Simulation summary

Formula & Space group & Case & Theory & Remark & Substitution energy [eV] \\
\hline
Nb4VC2N3 & P-6m2 & Ti substituting for V, 1 in 4 & DFT-PBE & - & -0.1 \\
triclinic ordered Mg$_{0.625}$Zn$_{0.375}$O & P$\bar{1}$ & Zn-site Al (site 2 of 2), 1 in 6 & DFT-PBE & doubtful & -1.6 \\
orthorhombic cobalt nickel silicide (CoNiSi$_{2}$) & Pmc2$_{1}$ & Si-site Sn (next to 4 Co, 2 Ni and 2 Si), 1 in 16 & DFT-PBEsol & - & 1.5 \\
trigonal In$_{3}$P$_{2}$Sb & P3m1 & P-site O (site 1 of 2), 1 in 8 & DFT (LDA) & doubtful & -1.4 \\
rhombohedral Sr$_{2}$BN$_{2}$Br & R$\bar{3}$m & Br-site O, 1 in 4 & DFT (LDA) & doubtful: it includes the strain energy of another functional's geometry & 2.2 \\
Sc3AlN4 & R-3m & Pb substituting for Sc (site 1 of 2), 1 in 12 & BLYP & doubtful: it includes the strain energy of another functional's geometry & 8.2 \\
rhombohedral B$_{2}$Al$_{3}$P$_{4}$As & R3m & P-site O (site 2 of 4), 1 in 16 & DFT-PBEsol & doubtful & -2.7 \\
trigonal intermetallic Pd$_{5}$Ni & P$\bar{3}$m1 & Pd-site Cd (site 1 of 3), 1 in 20 & DFT-PBE & - & -1.0 \\
Ba3N & P63/mcm & Sr substituting for Ba, 1 in 18 & PET-OMAD-S (machine-learned potential) & - & -0.2 \\
B20 CoSi & P2$_{1}$3 & Si-site Ge, 1 in 16 & SevenNet-0 (machine-learned potential) & - & 0.9 \\
monoclinic Sb$_{2}$AsPO$_{10}$ & C2 & Sb-site Mo, 1 in 4 & DFT (LDA) & doubtful: it includes the strain energy of another functional's geometry & -2.4 \\
cubic Ge$_{3}$N$_{4}$ & I$\bar{4}$3d & N-site O, 1 in 16 & MACE-MPA-0 (machine-learned potential) & - & -2.0 \\
trigonal WMoS$_{2}$Se$_{2}$ & P3m1 & S-site Cl (next to 3 Mo), under -1.5% of biaxial strain in the (0001) plane, 1 in 8 & DFT-r2SCAN & doubtful: it includes the strain energy of another functional's geometry & 1.1 \\
SnSi4C5 & P3m1 & N substituting for C (site 3 of 5), 1 in 20 & DFT-PBEsol & doubtful & -0.6 \\
Tl & P63/mmc & In substituting for Tl, 1 in 36 & DFT-PBEsol & - & 0.1 \\
cubic mercury telluride (HgTe) & F$\bar{4}$3m & Hg-site Cu, 1 in 16 & MACE-MPA-0 (machine-learned potential) & - & 0.1 \\